Computed values

[PBE] cubic perovskite PbHfO₃, Pmmm initial structure (remark: doubtful: it includes the strain energy of another functional's geometry): energy relative to the Pm-3m structure = -0.01 meV/atom